Relaxed structures from a DFT study of Rh on Au's site at the 1/2⟨110⟩ 60° dislocation in Au (Fm-3m)

They can include metastable forms and reference structures, such as a clean host or a free molecule. Learned potentials proposed many of the starting structures, and made any amorphous part.

The defect in the dipole's cell (Au629Rh), relaxed in PBEsol with the first 429 atoms held:
630
Lattice="43.9403 0 -0.7218 1.2405 28.2963 0.7132 0 0 8.6613" pbc="T T T"
Au 36.045 0.956 -0.277
Au 20.598 1.246 -0.286
Au 27.482 3.318 -0.309
Au 32.586 3.256 -0.284
Au 22.343 3.484 -0.265
Au 42.462 10.467 -0.264
Au 44.093 12.923 -0.321
Au 37.706 3.279 -0.156
Au 29.203 5.614 -0.243
Au 34.266 5.583 -0.192
Au 24.117 5.735 -0.234
Au 30.933 7.942 -0.177
Au 25.957 8.037 -0.189
Au 40.888 8.031 -0.162
Au 37.557 10.347 -0.157
Au 39.202 12.779 -0.186
Au 40.848 15.215 -0.201
Au 42.473 17.647 -0.219
Au 41.219 1.049 -0.068
Au 39.33 5.637 -0.109
Au 35.922 7.942 -0.146
Au 42.842 3.41 -0.025
Au 3.418 10.666 0.269
Au 1.867 8.208 0.388
Au 1.799 15.387 0.369
Au 20.11 27.293 0.397
Au 40.818 26.998 0.543
Au 42.774 22.468 0.58
Au 0.494 5.775 0.713
Au 44.384 24.811 0.692
Au 2.457 1.239 0.805
Au 4.097 3.591 0.917
Au 7.662 1.351 1.085
Au 30.035 3.273 1.136
Au 18.012 1.334 1.193
Au 12.848 1.4 1.218
Au 35.143 3.259 1.212
Au 24.919 3.391 1.15
Au 19.751 3.582 1.217
Au 31.735 5.588 1.218
Au 26.666 5.664 1.198
Au 21.545 5.822 1.233
Au 5.761 5.899 1.224
Au 43.357 8.107 1.224
Au 40.011 10.398 1.245
Au 41.647 12.837 1.196
Au 43.294 15.285 1.17
Au 38.634 0.983 1.28
Au 9.334 3.659 1.262
Au 14.542 3.7 1.284
Au 36.798 5.597 1.295
Au 16.305 5.97 1.303
Au 33.429 7.931 1.283
Au 28.44 7.978 1.257
Au 38.409 7.977 1.301
Au 23.492 8.119 1.263
Au 18.646 8.322 1.307
Au 41.597 20.023 1.274
Au 43.805 1.14 1.448
Au 40.27 3.332 1.357
Au 41.872 5.698 1.374
Au 11.007 5.981 1.366
Au 9.122 8.33 1.445
Au 13.89 8.419 1.369
Au 20.42 10.669 1.357
Au 15.572 10.831 1.417
Au 10.721 10.801 1.496
Au 12.356 13.234 1.533
Au 17.24 13.196 1.471
Au 18.917 15.545 1.533
Au 4.005 22.616 1.545
Au 2.067 27.171 1.468
Au 5.866 10.718 1.619
Au 7.485 13.149 1.627
Au 9.132 15.587 1.625
Au 14.023 15.634 1.564
Au 10.79 18.008 1.618
Au 15.715 18.008 1.606
Au 7.477 20.34 1.625
Au 12.456 20.394 1.639
Au 9.081 22.722 1.625
Au 5.604 24.982 1.56
Au 7.237 27.334 1.633
Au 4.296 8.295 1.67
Au 4.246 15.476 1.737
Au 5.88 17.917 1.686
Au 2.531 20.204 1.712
Au 17.445 20.357 1.665
Au 14.144 22.739 1.703
Au 10.732 25.063 1.705
Au 0.971 10.565 1.813
Au 2.598 13.026 1.765
Au 0.98 17.745 1.847
Au 15.841 25.058 1.786
Au 12.407 27.382 1.825
Au 17.54 27.356 1.858
Au 41.772 24.726 1.986
Au 43.414 27.073 2.108
Au 1.488 3.501 2.22
Au 3.093 5.848 2.314
Au 5.052 1.319 2.366
Au 36.045 0.956 2.61
Au 20.598 1.246 2.601
Au 10.262 1.38 2.627
Au 27.482 3.318 2.578
Au 32.586 3.256 2.603
Au 22.343 3.484 2.622
Au 6.723 3.623 2.591
Au 29.203 5.614 2.644
Au 42.462 10.467 2.623
Au 44.093 12.923 2.566
Au 44.024 20.101 2.555
Au 15.429 1.388 2.66
Au 37.706 3.279 2.731
Au 11.938 3.695 2.737
Au 17.148 3.66 2.698
Au 34.266 5.583 2.695
Au 24.117 5.735 2.653
Au 18.942 5.908 2.709
Au 30.933 7.942 2.711
Au 35.922 7.942 2.741
Au 25.957 8.037 2.698
Au 40.888 8.031 2.725
Au 21.054 8.219 2.725
Au 37.557 10.347 2.73
Au 39.202 12.779 2.701
Au 40.848 15.215 2.687
Au 42.473 17.647 2.668
Au 41.219 1.049 2.819
Au 39.33 5.637 2.779
Au 8.383 5.939 2.796
Au 13.651 5.997 2.784
Au 11.514 8.386 2.846
Au 16.263 8.397 2.781
Au 22.843 10.556 2.78
Au 17.998 10.77 2.828
Au 42.842 3.41 2.863
Au 13.146 10.839 2.897
Au 19.678 13.114 2.891
Au 14.798 13.238 2.943
Au 1.439 22.538 2.922
Au 3.031 24.902 2.941
Au 6.713 8.3 2.967
Au 8.297 10.752 2.992
Au 9.92 13.196 3.019
Au 11.576 15.624 3.033
Au 16.472 15.608 2.99
Au 18.173 17.963 3.049
Au 6.548 22.679 3.028
Au 4.653 27.264 2.984
Au 5.044 13.1 3.134
Au 6.69 15.538 3.118
Au 8.333 17.971 3.086
Au 13.252 18.023 3.052
Au 4.998 20.283 3.091
Au 9.963 20.378 3.069
Au 14.952 20.387 3.098
Au 11.613 22.74 3.112
Au 8.168 25.039 3.072
Au 3.418 10.666 3.156
Au 3.428 17.845 3.199
Au 16.676 22.719 3.165
Au 18.393 25.019 3.232
Au 13.289 25.069 3.204
Au 9.827 27.364 3.191
Au 1.867 8.208 3.275
Au 1.799 15.387 3.256
Au 20.11 27.293 3.284
Au 14.975 27.384 3.3
Au 40.818 26.998 3.43
Au 42.774 22.468 3.467
Au 0.494 5.775 3.6
Au 44.384 24.811 3.579
Au 2.457 1.239 3.692
Au 4.097 3.591 3.804
Au 7.662 1.351 3.972
Au 30.035 3.273 4.023
Au 24.919 3.391 4.037
Au 18.012 1.334 4.08
Au 12.848 1.4 4.105
Au 35.143 3.259 4.099
Au 19.751 3.582 4.104
Au 9.334 3.659 4.149
Au 31.735 5.588 4.105
Au 26.666 5.664 4.085
Au 21.545 5.822 4.12
Au 5.761 5.899 4.111
Au 28.44 7.978 4.144
Au 43.357 8.107 4.111
Au 40.011 10.398 4.132
Au 41.647 12.837 4.083
Au 43.294 15.285 4.057
Au 38.634 0.983 4.167
Au 40.27 3.332 4.244
Au 14.542 3.7 4.171
Au 36.798 5.597 4.182
Au 16.305 5.97 4.191
Au 33.429 7.931 4.17
Au 38.409 7.977 4.188
Au 23.492 8.119 4.15
Au 18.646 8.322 4.194
Au 20.42 10.669 4.245
Au 41.597 20.023 4.161
Au 43.805 1.14 4.335
Au 41.872 5.698 4.261
Au 11.007 5.981 4.253
Au 9.122 8.33 4.332
Au 13.89 8.419 4.257
Au 15.572 10.831 4.304
Au 10.721 10.801 4.383
Au 12.356 13.234 4.42
Au 17.24 13.196 4.358
Au 18.917 15.545 4.42
Au 4.005 22.616 4.433
Au 5.604 24.982 4.447
Au 2.067 27.171 4.355
Au 5.866 10.718 4.506
Au 7.485 13.149 4.514
Au 9.132 15.587 4.512
Au 14.023 15.634 4.451
Au 10.79 18.008 4.505
Au 15.715 18.008 4.493
Au 7.477 20.34 4.512
Au 12.456 20.394 4.526
Au 9.081 22.722 4.512
Au 7.237 27.334 4.52
Au 4.296 8.295 4.557
Au 4.246 15.476 4.624
Au 5.88 17.917 4.573
Au 2.531 20.204 4.599
Au 17.445 20.357 4.552
Au 14.144 22.739 4.59
Au 10.732 25.063 4.592
Au 0.971 10.565 4.7
Au 2.598 13.026 4.652
Au 0.98 17.745 4.734
Au 15.841 25.058 4.673
Au 12.407 27.382 4.712
Au 17.54 27.356 4.746
Au 41.772 24.726 4.873
Au 43.414 27.073 4.996
Au 1.488 3.501 5.107
Au 3.093 5.848 5.201
Au 5.052 1.319 5.253
Au 44.024 20.101 5.442
Au 36.045 0.956 5.497
Au 20.598 1.246 5.488
Au 10.262 1.38 5.514
Au 15.429 1.388 5.547
Au 27.482 3.318 5.465
Au 32.586 3.256 5.49
Au 22.343 3.484 5.51
Au 6.723 3.623 5.478
Au 29.203 5.614 5.531
Au 24.117 5.735 5.54
Au 42.462 10.467 5.51
Au 44.093 12.923 5.453
Au 37.706 3.279 5.618
Au 11.938 3.695 5.624
Au 17.148 3.66 5.586
Au 34.266 5.583 5.582
Au 18.942 5.908 5.596
Au 30.933 7.942 5.598
Au 35.922 7.942 5.628
Au 25.957 8.037 5.586
Au 40.888 8.031 5.612
Au 21.054 8.219 5.612
Au 37.557 10.347 5.617
Au 39.202 12.779 5.588
Au 40.848 15.215 5.574
Au 42.473 17.647 5.555
Au 41.219 1.049 5.706
Au 39.33 5.637 5.666
Au 8.383 5.94 5.683
Au 13.651 5.997 5.671
Au 11.514 8.386 5.733
Au 16.263 8.397 5.668
Au 22.843 10.556 5.667
Au 17.998 10.77 5.715
Au 42.842 3.41 5.75
Au 13.145 10.839 5.784
Au 19.678 13.114 5.778
Au 14.798 13.238 5.83
Au 1.439 22.538 5.809
Au 3.031 24.902 5.828
Au 6.713 8.3 5.855
Au 8.297 10.752 5.879
Au 9.92 13.196 5.906
Au 11.576 15.624 5.92
Au 16.472 15.608 5.877
Au 13.252 18.023 5.939
Au 18.173 17.963 5.936
Au 6.548 22.679 5.916
Au 4.653 27.264 5.871
Au 3.418 10.666 6.043
Au 5.044 13.1 6.021
Au 6.69 15.538 6.005
Au 8.333 17.971 5.973
Au 4.998 20.283 5.978
Au 9.963 20.378 5.956
Au 14.952 20.387 5.985
Au 11.613 22.74 5.999
Au 8.168 25.039 5.959
Au 1.799 15.387 6.143
Au 3.428 17.845 6.086
Au 16.676 22.719 6.052
Au 18.393 25.019 6.119
Au 13.289 25.069 6.091
Au 9.827 27.364 6.078
Au 1.867 8.208 6.162
Au 20.11 27.293 6.171
Au 14.975 27.384 6.187
Au 40.818 26.998 6.317
Au 42.774 22.468 6.354
Au 0.494 5.775 6.487
Au 44.384 24.811 6.466
Au 2.457 1.239 6.579
Au 4.097 3.591 6.692
Au 7.662 1.351 6.859
Au 30.035 3.273 6.91
Au 24.919 3.391 6.925
Au 43.294 15.285 6.944
Au 18.012 1.334 6.968
Au 12.848 1.4 6.992
Au 35.143 3.259 6.987
Au 19.751 3.582 6.991
Au 9.334 3.659 7.037
Au 31.735 5.588 6.992
Au 26.666 5.664 6.973
Au 21.545 5.822 7.007
Au 5.761 5.899 6.998
Au 28.44 7.978 7.031
Au 23.492 8.119 7.038
Au 43.357 8.107 6.999
Au 40.011 10.398 7.019
Au 41.647 12.837 6.971
Au 41.597 20.023 7.048
Au 38.634 0.983 7.053
Au 40.27 3.332 7.131
Au 14.542 3.7 7.058
Au 36.798 5.597 7.069
Au 41.872 5.698 7.149
Au 11.007 5.981 7.14
Au 16.305 5.97 7.078
Au 33.429 7.931 7.057
Au 38.409 7.977 7.075
Au 18.646 8.322 7.081
Au 13.89 8.419 7.144
Au 20.42 10.669 7.131
Au 43.805 1.14 7.223
Au 9.122 8.33 7.219
Au 15.572 10.831 7.191
Au 17.24 13.196 7.245
Au 2.067 27.171 7.242
Au 10.721 10.801 7.27
Au 12.356 13.234 7.307
Au 18.917 15.545 7.307
Au 14.023 15.634 7.338
Au 4.005 22.616 7.32
Au 5.604 24.982 7.334
Au 4.296 8.295 7.444
Au 5.866 10.718 7.393
Au 7.485 13.149 7.402
Au 9.132 15.587 7.399
Au 10.79 18.008 7.392
Au 15.715 18.008 7.38
Au 7.477 20.34 7.399
Au 12.456 20.394 7.413
Au 17.445 20.357 7.439
Au 9.081 22.722 7.399
Au 7.237 27.334 7.407
Au 2.598 13.026 7.539
Au 4.246 15.476 7.511
Au 5.88 17.917 7.461
Au 2.531 20.204 7.486
Au 14.144 22.739 7.477
Au 10.732 25.063 7.479
Au 0.971 10.565 7.586
Au 0.98 17.745 7.621
Au 15.841 25.058 7.56
Au 12.407 27.382 7.599
Au 17.54 27.356 7.633
Au 41.772 24.726 7.76
Au 43.414 27.073 7.883
Au 1.488 3.502 7.994
Au 5.052 1.319 8.14
Au 3.093 5.848 8.088
Au 44.024 20.101 8.33
Au 10.262 1.38 8.401
Au 15.429 1.388 8.434
Au 6.723 3.623 8.365
Au 11.938 3.695 8.511
Au 17.148 3.66 8.472
Au 18.942 5.908 8.483
Au 21.054 8.219 8.499
Au 8.383 5.939 8.569
Au 13.651 5.997 8.558
Au 11.514 8.386 8.62
Au 16.263 8.397 8.555
Au 22.843 10.556 8.554
Au 17.998 10.77 8.602
Au 6.713 8.3 8.741
Au 13.146 10.839 8.671
Au 19.678 13.114 8.665
Au 14.798 13.238 8.717
Au 1.439 22.538 8.695
Au 3.031 24.902 8.715
Au 8.297 10.752 8.766
Au 9.92 13.196 8.793
Au 11.576 15.624 8.807
Au 16.472 15.608 8.764
Au 13.252 18.023 8.826
Au 18.173 17.963 8.823
Au 9.963 20.378 8.843
Au 6.548 22.679 8.802
Au 8.168 25.039 8.846
Au 4.653 27.264 8.757
Au 5.044 13.1 8.908
Au 6.69 15.538 8.892
Au 8.333 17.971 8.86
Au 4.998 20.283 8.865
Au 14.952 20.387 8.872
Au 11.613 22.74 8.886
Au 16.676 22.719 8.939
Au 3.428 17.845 8.973
Au 18.393 25.019 9.006
Au 13.289 25.069 8.977
Au 9.827 27.364 8.965
Au 14.975 27.384 9.074
Au 30.897 0.941 -0.379
Au 25.766 1.043 -0.361
Au 32.637 10.306 -0.126
Au 27.719 10.378 -0.125
Au 29.42 12.735 -0.062
Au 34.315 12.7 -0.104
Au 35.973 15.124 -0.089
Au 37.596 17.569 -0.061
Au 24.545 12.903 -0.035
Au 31.094 15.102 -0.013
Au 26.226 15.257 0.037
Au 32.757 17.48 0.031
Au 39.176 20.023 -0.029
Au 21.355 15.454 0.075
Au 27.919 17.617 0.096
Au 23.058 17.795 0.143
Rh 29.651 19.907 0.138
Au 34.373 19.932 0.082
Au 32.18 22.322 0.14
Au 37.482 22.38 0.124
Au 24.861 20.133 0.193
Au 19.935 20.301 0.222
Au 26.918 22.437 0.206
Au 33.911 24.617 0.185
Au 28.726 24.655 0.22
Au 21.758 22.605 0.268
Au 39.144 24.696 0.318
Au 23.528 24.861 0.298
Au 30.44 26.937 0.262
Au 35.599 26.935 0.29
Au 25.276 27.096 0.32
Au 33.465 0.94 1.093
Au 28.333 0.976 1.064
Au 23.186 1.142 1.116
Au 30.174 10.328 1.319
Au 35.099 10.314 1.309
Au 25.275 10.457 1.323
Au 36.76 12.733 1.305
Au 38.408 15.17 1.305
Au 40.026 17.602 1.316
Au 31.867 12.699 1.364
Au 26.978 12.805 1.392
Au 22.111 13.007 1.426
Au 33.536 15.09 1.399
Au 35.175 17.519 1.435
Au 28.654 15.159 1.456
Au 23.788 15.346 1.499
Au 30.323 17.526 1.502
Au 31.992 19.908 1.538
Au 36.765 19.991 1.487
Au 25.485 17.687 1.564
Au 20.622 17.89 1.6
Au 27.29 20.03 1.593
Au 29.546 22.302 1.586
Au 34.852 22.34 1.558
Au 31.31 24.615 1.639
Au 22.41 20.225 1.657
Au 40.106 22.419 1.68
Au 24.323 22.522 1.687
Au 19.212 22.672 1.724
Au 36.529 24.659 1.655
Au 26.121 24.758 1.703
Au 33.016 26.92 1.703
Au 27.864 26.994 1.728
Au 20.953 24.951 1.773
Au 38.203 26.967 1.826
Au 22.689 27.201 1.806
Au 30.897 0.942 2.507
Au 25.765 1.044 2.526
Au 32.636 10.306 2.761
Au 27.718 10.378 2.762
Au 29.419 12.734 2.823
Au 34.315 12.699 2.784
Au 35.973 15.123 2.799
Au 37.596 17.569 2.827
Au 24.542 12.896 2.851
Au 31.091 15.106 2.871
Au 26.217 15.235 2.922
Au 32.746 17.493 2.917
Au 39.177 20.023 2.857
Au 21.355 15.454 2.962
Au 27.897 17.572 2.986
Au 23.058 17.793 3.029
Au 29.647 19.918 3.002
Au 34.371 19.935 2.966
Au 32.208 22.325 3.027
Au 37.483 22.38 3.011
Au 24.864 20.13 3.076
Au 19.933 20.301 3.109
Au 26.923 22.426 3.095
Au 28.729 24.65 3.1
Au 33.923 24.625 3.07
Au 30.438 26.938 3.148
Au 21.758 22.604 3.156
Au 39.144 24.696 3.205
Au 23.528 24.86 3.186
Au 35.603 26.939 3.177
Au 25.277 27.094 3.208
Au 33.464 0.94 3.98
Au 28.333 0.975 3.951
Au 23.186 1.141 4.002
Au 30.174 10.326 4.205
Au 35.099 10.314 4.196
Au 25.275 10.454 4.211
Au 36.76 12.732 4.192
Au 38.408 15.17 4.191
Au 40.026 17.602 4.203
Au 31.865 12.702 4.252
Au 26.977 12.798 4.281
Au 22.11 13.007 4.314
Au 28.653 15.144 4.345
Au 33.532 15.094 4.284
Au 35.17 17.52 4.321
Au 23.786 15.343 4.387
Au 30.321 17.504 4.4
Au 32.002 19.906 4.444
Au 36.766 19.99 4.374
Au 34.854 22.34 4.446
Au 25.478 17.683 4.454
Au 20.622 17.89 4.487
Au 27.274 20.018 4.495
Au 22.409 20.224 4.543
Au 29.562 22.339 4.498
Au 31.32 24.62 4.524
Au 36.53 24.659 4.542
Au 40.108 22.419 4.566
Au 24.326 22.519 4.572
Au 19.211 22.672 4.611
Au 26.124 24.756 4.589
Au 33.018 26.922 4.59
Au 27.865 26.994 4.614
Au 20.953 24.951 4.66
Au 38.204 26.967 4.713
Au 22.689 27.202 4.692
Au 30.897 0.942 5.396
Au 25.766 1.044 5.414
Au 32.636 10.305 5.647
Au 27.719 10.377 5.65
Au 29.42 12.731 5.711
Au 34.314 12.701 5.67
Au 24.542 12.896 5.739
Au 35.973 15.123 5.685
Au 37.595 17.569 5.713
Au 39.177 20.024 5.746
Au 31.091 15.106 5.767
Au 26.217 15.235 5.811
Au 21.355 15.453 5.849
Au 32.746 17.49 5.809
Au 27.899 17.572 5.87
Au 23.058 17.794 5.918
Au 29.643 19.925 5.934
Au 34.37 19.935 5.859
Au 32.208 22.326 5.916
Au 37.482 22.38 5.898
Au 24.863 20.131 5.97
Au 19.934 20.301 5.997
Au 26.921 22.427 5.978
Au 21.758 22.604 6.041
Au 33.923 24.625 5.96
Au 28.728 24.652 5.996
Au 30.439 26.937 6.035
Au 39.144 24.696 6.092
Au 23.529 24.86 6.071
Au 35.604 26.939 6.065
Au 25.277 27.095 6.094
Au 28.333 0.975 6.837
Au 33.465 0.94 6.868
Au 23.186 1.142 6.89
Au 30.175 10.327 7.093
Au 35.099 10.315 7.082
Au 25.275 10.456 7.099
Au 31.867 12.699 7.138
Au 36.76 12.732 7.079
Au 38.408 15.169 7.078
Au 40.025 17.602 7.09
Au 26.978 12.803 7.169
Au 22.111 13.007 7.201
Au 33.536 15.09 7.17
Au 28.653 15.154 7.234
Au 35.175 17.519 7.206
Au 23.789 15.346 7.275
Au 30.323 17.526 7.299
Au 25.485 17.69 7.342
Au 31.99 19.91 7.348
Au 36.764 19.991 7.261
Au 34.852 22.341 7.335
Au 20.622 17.889 7.374
Au 27.289 20.036 7.398
Au 22.41 20.225 7.43
Au 29.535 22.306 7.406
Au 31.309 24.614 7.408
Au 36.528 24.659 7.431
Au 40.107 22.419 7.454
Au 24.322 22.522 7.459
Au 19.211 22.673 7.498
Au 26.12 24.759 7.475
Au 20.953 24.951 7.546
Au 33.016 26.92 7.477
Au 27.864 26.994 7.501
Au 38.203 26.967 7.6
Au 22.689 27.201 7.579
